When a C dopant on an O site in wurtzite ZnO (q = +4, C relaxed off-site to a vacancy–interstitial-like geometry, no electron–phonon scattering, isotropic average) is calculated with r2SCAN + T-matrix and Boltzmann transport (remark: this method missed its lab check on dopants that give free carriers; the defect's scattering is probably a little low; rough, as an atom is too loosely held to be harmonic), the defect density required to reduce the lattice thermal conductivity by 10% at 300 K is 1.8e+18 per cm³ and the defect density required to reduce the lattice thermal conductivity by 50% at 300 K is 2.8e+19 per cm³. When an O atom (of a hydroxyl; neighbours Zn at 1.99 Å (which has 4 O), Zn at 2.03 Å (4 O), Zn at 2.12 Å (6 O); H at 0.986 Å; 0.99 Å from the defect) at interstitial H (charge +1; as a hydroxyl; nearest metals Zn at 2.3 Å, Zn at 2.4 Å, In at 2.5 Å, Zn at 2.5 Å and Zn at 2.6 Å) in amorphous In-Zn mixed oxide with a molar In-to-Zn ratio of 1:2 is calculated with HSE06 on r2SCAN geometries (remark: such values missed their lab check; a learned potential made the glass), the C_Q (e²qQ/h) of ¹⁷O is -5.05 MHz and the EFG tensor asymmetry is 0.41. When a Ga atom (bonded to 4 O; 3.48 Å from the defect) at an O vacancy (charge +2; the missing O was bonded to 1 In and 3 Ga; nearest metals Ga at 1.8 Å, Ga at 2.3 Å, In at 2.8 Å, Ga at 3.2 Å and Ga at 3.5 Å) in amorphous In-Ga oxide (In:Ga = 1:2) is calculated with r²SCAN (remark: such values missed their lab check; a learned potential made the glass), the C_Q(⁷¹Ga) is -12.7 MHz and the EFG tensor asymmetry is 0.27. We ran r²SCAN on an ordered alloy formed by replacing 1 out of every 16 Mo atoms with As in Mo (space group Im-3m, #229) (uncharged Mo15As ordered cell, symmetry Pm-3m, pulled along [100] under uniaxial stress) and found that its ε_trans (⊥ load, ⊥ [010]) at ε_axial = +1% is -0.3 %, its ε_trans (⊥ load, ⊥ [010]) at ε_axial = +2.5% is -0.7 %, its ε_trans (⊥ load, ⊥ [010]) at ε_axial = +5% is -1.4 %, its ε_trans (⊥ load, ⊥ [010]) at ε_axial = +7.5% is -2.1 %, its ε_trans (⊥ load, ⊥ [010]) at ε_axial = +10% is -2.9 % and its ε_trans (⊥ load, ⊥ [010]) at ε_axial = +12.5% is -3.7 %. When the insertion reaction AlH(CH3)2 + GeH2 → AlH(GeH2CH3)(CH3) in the gas phase is calculated with ωB97X-D3(BJ), the bond length r(Al–C) (reactant 1, reacting bond) is 1.95 Å, the Mayer bond order of the reacting Al-C bond in the first reactant is 1.06 and the Hirshfeld charge q_Al in reactant 1 is 0.55 e. When Mo substituting for Al at the coincidence interface of RuAl(110) with Ta-terminated WC-type TaN(0001) (area per solute 1.51 nm², supercell with 6:10 surface cells, rotation angle 24.7°, in-plane strains in TaN of 1.6% and -0.5%) is calculated with r²SCAN (remark: not checked against measurements; an idealized interface, with no sites tried inside the TaN), the solute segregation energy to the energetically preferred site from a substitutional site in bulk RuAl (negative if bound) is 0.09 eV. We ran HISS on F on O's site in amorphous In-Ga oxide (In:Ga = 2:1) (remark: a learned potential made the glass; not checked against measurements; the sites that gave a value needn't be typical; some of the neutral vacancies are shallow in r2SCAN, and may ionise in a larger cell) and found that its standard deviation over sites of the Fermi level, counted upwards from the conduction band minimum, at which the ion takes two electrons and parts into a neutral O vacancy and a distant ion (charge +1) is 0.21 eV. We ran LAK ΔSCF on r2SCAN geometries on an O atom (neighbours In at 2.22 Å (which has 5 O), In at 2.24 Å (5 O), Ga at 2.24 Å (5 O), In at 2.30 Å (5 O); 2.42 Å from the defect) at an O vacancy (charge +2; the missing O was bonded to 2 In and 1 Ga; nearest metals In at 1.9 Å, In at 2.3 Å, Ga at 2.6 Å, Ga at 3.1 Å and In at 3.2 Å) in amorphous In-Ga oxide (In:Ga = 1:1) (remark: not checked against measurements; a learned potential made the glass; without the cell's charged background, about 0.2 eV higher per unit of positive charge) and found that its core-electron binding energy shift ΔCEBE of O 1s from the O mean in the defect-free film is 0.01 eV. We ran r2SCAN+rVV10 on bare Al(100) following iodine adsorption, 9.4 × 10¹⁴ cm⁻² I added (1.27 nm² surface cell) (remark: a rebuilt layer, which a real surface needn't reach; from a provisional projection) and found that its average ICOHP of the intact Al–Al back bonds before surface modification, for a lifted surface Al that binds 3 added I is -2.57 eV and its mean ICOHP of the surviving back bonds to aluminum after modification, for a lifted surface aluminum atom bonded to 3 of the added iodine atoms is -2.67 eV. We ran LAK on r2SCAN geometries on an O atom (neighbours Ga at 1.88 Å (which has 4 O), Zn at 2.11 Å (5 O), In at 2.19 Å (5 O), In at 2.19 Å (4 O); 4.16 Å from the defect) at an O vacancy holding one H (charge 0; as H on metal; the missing O was bonded to 2 In and 1 Zn; nearest metals In at 2.0 Å, Zn at 2.1 Å, In at 2.6 Å, Ga at 3.2 Å and Ga at 3.3 Å) in a-InGaZnO4 (cooling rate 270 K/ps) (remark: not checked against measurements; a learned potential made the glass; it may ionize in a larger cell; this form is never the stable one in HSE06) and found that its isotropic hyperfine interaction constant of the ¹⁷O nucleus is -88.0 MHz, its smallest-magnitude ¹⁷O A-tensor principal component is -79.0 MHz, its intermediate-magnitude principal value of the ¹⁷O hyperfine tensor is -79.0 MHz and its principal ¹⁷O HFCC (largest in magnitude) is -106 MHz. When the product complex of the gas-phase protolysis Nb((CH3)3CN)(N(CH3)2)3 + N2H4 → Nb((CH3)3CN)(N(CH3)2)2(NH2NH) + HN(CH3)2 (spin singlet) is calculated with r2SCAN-D4//ωB97X-D3(BJ) (remark: not checked against measurements), the relative enthalpy at 298 K (vs. separated reactants) is -62.7 kJ/mol. When the band of the symmetric C-H stretch of CH2 bonded to two C (2 modes per cell) at the reacting site after the step O-H* + SiMe3(NC4H8) → O-SiMe2(NC4H8)* + CH4 on α-cristobalite SiO2(101) surface with 4.9 single silanol groups per nm² (cell area 1.6 nm²) is calculated with rev-vdW-DF2 (remark: the product may have lower forms), the ⟨d⟩ of the stretching bonds is 1.101 Å. We ran HSE on a Ti dopant on a Ga site in zinc-blende GaP (charge 0, spin 1/2, about D2 symmetry, nucleus: P with 3 Ga at 2.35 to 2.37 Å and 1 Ti at 2.42 Å, 2.42 Å from the atom with the most spin, mean of 4 alike) (remark: the isotropic part lacks core polarization) and found that its smallest-magnitude principal value of the ³¹P hyperfine tensor is -47.6 MHz, its middle principal phosphorus-31 HFC value by magnitude is -50.4 MHz and its largest-magnitude eigenvalue of A(³¹P) is -59.7 MHz. We ran RPBE//r2SCAN+rVV10 on the removal of one surface atom as Ge(g) on Ge(110):H (1 ML H on the top Ge atoms) after adsorption of 8.8 O per nm² (1.36 nm² surface cell) (remark: not checked against measurements; an upper bound) and found that its energy of removal at the most favourable site found, using surface ligands where any are needed is 4.51 eV. We ran r2SCAN ΔSCF on the C–Sc complex (C_N–Sc_Al) in w-AlN (charge +3, atom: Al with 4 N at 1.81 to 2.34 Å and 1 C at 2.00 Å, 2.0 Å from the defect) (remark: such values missed their lab check, which had only other elements) and found that its core-hole screening component of the aluminum 2p XPS chemical shift vs. the defect-free crystal is -0.13 eV. When acetic acid on the clean TaC(100) surface (molecular adsorption, coverage 0.78 nm⁻²) is calculated with r2SCAN+rVV10, the net QTAIM charge of the adsorbate is -0.72 e and the adsorption-induced work function change is -0.07 eV. When Sc-doped polar orthorhombic HfO2 (Pca2₁) with Sc on 12.5% of cation sites and charge-compensating vacancies on 3.12% of O sites (Hf28Sc4O62 SQS (one configuration), (001) film strained biaxially by +2%, collective polarization reversal with role reversal of polar and spacer layers) is calculated with HSE06 on r2SCAN+rVV10 geometries (remark: not checked against measurements; the path passes a structure below both polar states), the switching barrier Eb is 28.9 meV per formula unit. We ran PBE0-D3(BJ)/SMD//B3LYP-D4 on aqueous Sn-O scission with HF2⁻ as the etching species (Sn(OH)3-OSn(OH)3 cluster for SnO2) (6 additional explicit waters, etchant concentration 1 mol/L, via initial coordination of the entering group to the metal) (remark: this method missed its lab check; the metal has fewer neighbors than in many solids, so may react far more easily than its film; the metal may hold too few waters; ωB97M-V's barriers on metals are below measured ones; forms with a further bridge, which can be much lower, were left out) and found that its Gibbs free energy barrier at 25 °C (largest rise from the reactants or any preceding minimum) is 55.9 kJ/mol and its base-10 logarithm of the per-bond Eyring rate in s⁻¹ at 25 °C and an etchant concentration of 1 mol L⁻¹ is 3.0. We ran rev-vdW-DF2//r2SCAN+rVV10 on the reaction Zr(CF3COO)* + 3 F* → Zr vacancy + ZrF3(CF3COO)(g) at a top Zr atom (originally bonded to 6 F; already out on the surface, 6.4 Å from its lattice site) on fluorinated monoclinic ZrO2(-111), with 18.0 F per nm² (in a rebuilt form of the surface, 1.33 nm² cell) (remark: not checked against measurements; a state may be metastable; the surface has many rebuilt forms, and lower ones may exist; the surface is metastable, as it has a lower form) and found that its energy change on desorption of the etch product is 2.47 eV. We ran TASK on an As vacancy with added 2 F near the interface of Al2O3 on As-terminated In0.5Ga0.5As(001) (1.1 Å into the In0.5Ga0.5As from interface 1, the upper As-terminated (001) face of In0.5Ga0.5As against Al2O3) (remark: one site in one model; one charge is only metastable; the same calculation in HSE06 missed its lab check) and found that its thermodynamic charge-state transition energy (+1/0) from the valence band top of In0.5Ga0.5As is 0.96 eV, its thermodynamic charge-state transition energy (+1/-1) from the valence band top of In0.5Ga0.5As is 0.92 eV and its thermodynamic charge-state transition energy (0/-1) from the valence band top of In0.5Ga0.5As is 0.87 eV. When polar o-phase (Pca21) Hf0.5Zr0.5O2(001) with RuAl(110) top and bottom contacts shorted together (8 cation planes thick, ordered alloy, CsCl-type RuAl strained to fit the film, abrupt single-domain model, polarization counted from cubic fluorite, with 1 O removed for each outermost cation at its top interface, polarized away from the top interface, at the interface that the polarization points away from) is calculated with r2SCAN+rVV10 (remark: not checked against measurements), the Zr(film)–Al(electrode) contacts per unit interface area is 7.6 per nm², the d_min(Zr_film–Al_electrode) is 2.95 Å, the interatomic distance averaged over Zr(film)···Al(electrode) contacts is 3.19 Å, the Hf(film)–Al(electrode) contacts per unit interface area is 5.0 per nm², the d_min(Hf_film–Al_electrode) is 2.96 Å and the interatomic distance averaged over Hf(film)···Al(electrode) contacts is 3.02 Å. We ran r2SCAN+rVV10 on the etch step CHF3(g) → CHF2 (on 1 Ag) + F (on 3 Ag) (CHF3 breaking its C-F bond) on Ag(111) at zero adsorbate coverage (1.15 nm² surface cell) and found that its difference in zero-point energy between the transition state and the adsorbed state (TS minus adsorbed) is -0.13 eV, its ZPVE correction to the saddle-point energy relative to isolated reactants is -0.13 eV, its ΔZPE of adsorption before reaction is 0.01 eV and its zero-point correction to ΔEr, infinitely separated reactants to product is -0.09 eV. When near-interface oxygen vacancy in a-ZrO2/a-SiO2 (interface 2, depth 0.3 Å into a-SiO2, CN(Si) = 1, CN(Zr) = 2) is calculated with TASK (remark: one site in one model; includes a wider rearrangement of the stack; the same calculation in HSE06 missed its lab check), the effective correlation energy U_eff at charge state +1 is -2.34 eV. We ran LAK on r2SCAN geometries on a Ga atom (neighbours O at 1.79, 1.83, 1.84 and 1.86 Å; nearest metal Ga at 2.71 Å; 2.2 Å from the defect) at an O vacancy (charge +2; the missing O was bonded to 1 In and 2 Ga; nearest metals Ga at 2.2 Å, Ga at 2.4 Å, Ga at 2.8 Å, Ga at 2.8 Å and In at 2.9 Å) in amorphous In-Ga mixed oxide with a molar In-to-Ga ratio of 1:5 (remark: such values missed their lab check; a learned potential made the glass) and found that its C_Q(⁷¹Ga) is -12.4 MHz and its EFG tensor asymmetry is 0.81. We ran HSE06 on r2SCAN geometries on an In atom (bonded to 6 O; 2.63 Å from the defect) at interstitial H (charge -1; as a hydroxyl; nearest metals Zn at 2.4 Å, Zn at 2.4 Å, In at 2.6 Å, Zn at 2.7 Å and In at 2.9 Å) in amorphous In-Zn mixed oxide with a molar In-to-Zn ratio of 1:5 (remark: such values missed their lab check, which had only other elements; a learned potential made the glass; it may ionize in a larger cell; metals trap two of the electrons, and in HSE06 such forms are almost never as stable as charge +1) and found that its C_Q(¹¹⁵In) is 209 MHz. We ran optB88-vdW on rev-vdW-DF2 geometries on an ordered monolayer of the phosphonic acid C4H11O3P (R-PO(OH)2 → RPO3H* + ½ H2, R = butyl) on Ru(10-10) (clean surface) (remark: this kind of calculation missed its lab check) and found that its packing density with the lower energy per molecule (3.49 vs. 4.36) is 4.36 molecules/nm². When a Re dopant on a Ga site in monoclinic Ga2O3 (charge +3, spin 1/2, on the Ga site with 6 O at a mean 2.00 Å, about Cs symmetry, nucleus: O with 1 Re at 1.88 Å and 2 Ga at 1.92 to 2.13 Å, 1.88 Å from the atom with the most spin, mean of 2 alike) is calculated with r2SCAN on HSE06 geometries, the eQV_zz/h at the ¹⁷O nucleus is -2.21 MHz and the N↑ − N↓ in the atom's Voronoi cell is 0.064 electrons. When the Mg–Si complex (Mg_Hf–Si_Hf) in ferroelectric orthorhombic HfO2 (charge -3, spin 1/2, about C1 symmetry, nucleus: O with 3 Hf at 2.04 to 2.14 Å, 2.82 Å from the atom with the most spin) is calculated with r2SCAN on HSE06 geometries (remark: the electron may be partly the host's own; in a test radical the isotropic part was over 25% off the all-electron value), the isotropic hyperfine interaction with the oxygen-17 nucleus is -25.1 MHz and the A_dip(¹⁷O) (A∥ = A_iso + 2A_dip) is -3.35 MHz. We ran HSE06 on r2SCAN geometries on an In atom (bonded to 6 O; 3.63 Å from the defect) at interstitial H (charge -1; as H on metal; nearest metals Zn at 2.0 Å, In at 2.0 Å, Zn at 2.0 Å, Zn at 2.3 Å and Zn at 3.1 Å) in amorphous In-Zn mixed oxide with a molar In-to-Zn ratio of 2:1 (remark: such values missed their lab check, which had only other elements; a learned potential made the glass; it may ionize in a larger cell; usually not the lowest form at this charge) and found that its C_Q(¹¹⁵In) is -295 MHz. When an In atom (bonded to 4 O; to 5 O without the defect; 2.38 Å from the defect) at an O vacancy with one H 3.5 Å away (charge -1; as H on metal; the missing O was bonded to 3 In and 1 Zn; the metals nearest to the vacant site are In at 1.9 Å, In at 2.2 Å, In at 2.2 Å, In at 2.4 Å and Zn at 2.9 Å) in amorphous In-Ga-Zn oxide (In:Ga:Zn = 4:2:3) is calculated with LAK on r2SCAN geometries (remark: such values missed their lab check, which had only other elements; a learned potential made the glass; it may ionize in a larger cell; metals trap two of the electrons, and in HSE06 such forms are almost never as stable as charge +1), the C_Q(¹¹⁵In) is 167 MHz. When the Y–Zr complex (Y_Al–Zr_Al) in alpha-Al2O3 (space group R-3c, #167) (charge -1, spin 1, about C1 symmetry, nucleus: O with 3 Al at 1.82 to 2.06 Å and 1 Y at 2.23 Å, 3.34 Å from the atom with the most spin) is calculated with PBEsol on HSE06 geometries, the isotropic hyperfine interaction with the oxygen-17 nucleus is -4.12 MHz, the A_dip(¹⁷O) (A∥ = A_iso + 2A_dip) is -1.51 MHz, the eQV_zz/h at the ¹⁷O nucleus is 3.05 MHz and the N↑ − N↓ in the atom's Voronoi cell is 0.042 electrons. We ran HSE06-D3//r2SCAN+rVV10 on B2H6 adsorbed on fluorinated anatase TiO2(101), with 5.2 terminal F and 5.2 bridging F per nm² (molecular adsorption, coverage 0.86 nm⁻²) (remark: not checked against measurements) and found that its adsorption energy, defined as E(adsorbate/surface) − E(surface) − E(free adsorbate) is -0.28 eV.